First-principles data

PdWGe [P4/nmm] / rev-vdW-DF2 / V/N 16.4 Å3/atom